Simulation summary

an O vacancy in amorphous InGaZnO4 of low density (5.53 g/cm³), 168-atom sample no. 5, Fermi level at the conduction band minimum, against ½O2 by HISS (remark: a learned potential made the glass; not checked against measurements) -> formation energy of the most favorable site in the 0 charge state 3.01 eV
interstitial H in amorphous In-Ga oxide (In:Ga = 1:1), mean over samples, Fermi level at the conduction band minimum, against ½H2 by HISS (remark: a learned potential made the glass; not checked against measurements) -> formation energy of the most favorable site in the +1 charge state -0.89 eV, most-stable-site formation energy (charge -1, only hydridic H counted at -1) 0.50 eV